First-principles data

Compound & Symmetry & System & Functional & Mean distance from N to 3 Si neighbours (for the defect's N, 64-site cell, one k-point) [Å] \\
\hline
diamond cubic Si & Fd$\bar{3}$m & complex formed by a substitutional As dopant and a substitutional N dopant, 0 charge state, C_3v configuration & RPBE at r²SCAN's lattice & 1.848 \\